Simulation summary

compound, symmetry, system, theory, remark, result
Li5Hg2Bi5, "P4mm, tetragonal", "wavelength: 633, thickness: 10", "PBE, for the best-conducting or the mean polarisation", -, lowest plasmon energy for the electric field along the most conductive direction or averaged over directions 11.31 eV
Ac3ScO6, "P2_1/c, monoclinic", -, G0W0 with spin-orbit coupling, -, theoretical band gap 5.64 eV
ErBiO3, "R3c, rhombohedral", -, HSE06, 4f levels left out, theoretical band gap 4.28 eV
SrIn3Pb, "I-4m2, tetragonal", -, PBEsol, -, net magnetic moment μ 0.00 μ_B/atom
ScAlSe3, "R3m, rhombohedral", -, r2SCAN, -, electronic part of the relative permittivity (ε_el) 6.58
CdAlSbTe, "Pmn2_1, orthorhombic", -, r2SCAN, -, enthalpy of formation -0.41 eV/atom
Ca2HfTiO6, "R3, rhombohedral", spin-paired calculation, r2SCAN, -, theoretical band gap 3.79 eV
C4H2N2, "P-1, triclinic", -, HSE06+D3, -, theoretical band gap 3.81 eV